According to r2SCAN+rVV10 with HSE06 band edges, Ga on In's site in BiIn2GaS6 (P21/m) (site 2e at 0.24 0.25 0.78) has an unpaired electron number in the q = +1 state of 1, an unpaired electron number in the q = 0 state of 0.00 and an unpaired electron number in the q = -1 state of 1.
According to r2SCAN+rVV10, the (11$\bar{2}$) face of monoclinic Ba$_{3}$Zn$_{2}$As$_{4}$ (C2/m, No. 12) (terminated by Zn over As) has a half the trace of the surface stress tensor (tensile positive) of 0.5 N/m.
According to r2SCAN+rVV10, the (010) face of monoclinic Sb$_{2}$F$_{7}$ (P2$_{1}$/m, No. 11) (terminated by F over Sb, from the bulk band edges) has an ionisation energy of 8.10 eV.
At the HSE06 hybrid DFT level, substitutional Sb on the Te site ($\mathrm{Sb_{Te}}$) in monoclinic Cu$_{2}$ZrTe$_{3}$ (C2/m, No. 12) (atomic position 4i: 0.25, 0, 0.22) shows an ε(-/0) − E$_{v}$ of 0.02 eV and an E$_{c}$ − ε(-/0) of 0.28 eV.
At the r2SCAN+rVV10 level, GaH2P3O10·2H2O (P2/c) shows a nearest-neighbour bond length d(H–O) of 0.97 Å, a nearest-neighbour bond length d(P–O) of 1.50 Å and a nearest-neighbour bond length d(Ga–O) of 1.94 Å.
At the r2SCAN meta-GGA level, the (111) face of B2 YbZn (terminated by Yb over Zn) shows a work function of 2.56 eV.
At the r2SCAN with HSE06 band edges level, Si on the B site ($\mathrm{Si_{B}}$) in triclinic Ba$_{3}$Si$_{2}$B$_{6}$O$_{16}$ (P$\bar{1}$, No. 2) (atomic position 2i: 0.32, 0.76, 0.3) shows an ε(-/+) − E$_{v}$ of 5.28 eV, an E$_{c}$ − ε(-/+) of 2.09 eV, an ε(2-/-) − E$_{v}$ of 6.75 eV, an E$_{c}$ − ε(2-/-) of 0.62 eV, an ε(3-/2-) − E$_{v}$ of 7.01 eV and an E$_{c}$ − ε(3-/2-) of 0.36 eV.
At the r2SCAN meta-GGA level, the (210) face of cubic Sr$_{2}$ZrSnO$_{6}$ (Fm$\bar{3}$m, No. 225) (terminated by half a layer of Sr$_{2}$O$_{2}$ over ZrSnO$_{4}$, from the bulk band edges) shows an ionisation energy of 4.97 eV.
According to HSE06 hybrid DFT, Hf on Zr's site next to Nb on Zr's site in monoclinic ZrO2 (P21/c) has a complex binding energy (energy released on pairing) for Fermi level at the host's own trapped hole's level of 0.01 eV, a complex binding energy (energy released on pairing) for E$_{F}$ = E$_{v}$ + E$_{g}$/2 of 0.01 eV, a complex binding energy (energy released on pairing) for n-type limit, E$_{F}$ = E$_{c}$ of 0.01 eV and a complex binding energy (energy released on pairing) for neutral defects of 0.00 eV.
According to r2SCAN meta-GGA, Fe diffusing interstitially in orthorhombic disilicon dinitride oxide (charge state +2, unpaired electrons: 4) (remark: this method missed its lab check) has a migration barrier along [0 0 1] of 0.64 eV.
At the r2SCAN+rVV10 with HSE06 band edges level, substitutional P on the S site ($\mathrm{P_{S}}$) in hexagonal Rb$_{2}$S$_{2}$ (rubidium disulfide) (P$\bar{6}$2m, No. 189) (4h site at (1/3, 2/3, 0.18)) shows a ZPL (h⁺ capture at q = -1) of 1.81 eV, a relaxation energy E$_{rel}$ (hole capture, initial charge -1) of 0.59 eV, an average phonon energy for hole capture in charge state -1 of 39 meV, a lower bound on the HR factor for hole capture at charge -1 of 15.2, a ΔE$_{b}$ (classical, nonradiative hole capture, q = -1) of 0.63 eV and a PL peak position for radiative hole capture by the -1 charge state of 1.22 eV.
At the r2SCAN+rVV10 level, a configurationally random alloy of ZnS$_{0.511}$Te$_{0.489}$ (F$\bar{4}$3m, No. 216) shows a V/N of 23.3 A^3/atom.
At the r2SCAN meta-GGA level, the (01$\bar{1}$2) face of rhombohedral Ca$_{3}$N$_{2}$ (calcium nitride) (R$\bar{3}$c, No. 167) (terminated by Ca over N) shows an energy separation of unfilled surface states below the conduction-band bottom of 0.14 eV and a half the trace of the surface stress tensor (tensile positive) of 0.6 N/m.
According to HSE06 hybrid DFT, the complex formed by substitutional Al on the B site and B on the N site ($\mathrm{Al_{B}}$–$\mathrm{B_{N}}$) in h-boron nitride (P6$_{3}$/mmc, No. 194) (remark: shallow levels aren't counted) has a lowest stable charge state of -2 e.
According to r2SCAN with HSE06 band edges, substitutional Zr on the Pr site ($\mathrm{Zr_{Pr}}$) in tetragonal NaPrO$_{2}$ (I4$_{1}$/amd, No. 141) (remark: further charges may be stable; 4f levels left out) has an ε(0/+) − E$_{v}$ of 4.32 eV and an E$_{c}$ − ε(0/+) of 0.42 eV.
According to r2SCAN+rVV10, the (110) face of tetragonal Ba$_{4}$Ga$_{4}$SnSe$_{12}$ (P$\bar{4}$2$_{1}$c, No. 114) (terminated by Se over Ga, Se and Se, from the bulk band edges) has an ionisation energy of 5.72 eV.